crystal	symmetry	system	theory	ionization energy [eV]
Mg6GeN2Se	Fm-3m	(110) surface	r2SCAN meta-GGA	3.2
IrPSe	Pca2₁	(010) facet	r2SCAN+rVV10	5.6
SbAsTe₃	Pnma	(001) facet	r2SCAN+rVV10	5.0
Ba2Ca2Zn3As3F5	P4/nmm	(107) surface	r2SCAN meta-GGA	3.1
CdAs	Pbca	(100) facet	r2SCAN meta-GGA	5.0
LiIn₃As₂Se₂	P4̄m2	(001) facet	r2SCAN+rVV10	4.7
SnONH	Pnma	(100) surface	r2SCAN+rVV10	5.8
InGa3N4	P63mc	(10-10) surface	r2SCAN meta-GGA	5.4
hexagonal yttrium fluorosulfide	-	(101̄0) facet	r2SCAN meta-GGA	6.5
CaMn₄O₅	P1̄	(1̄11) facet	r2SCAN+U	3.9
MgTa₂S₄	Pnnm	(100) facet	r2SCAN meta-GGA	2.7
Cu₂MgZrO₄	C2/m	(111) facet	r2SCAN meta-GGA	4.8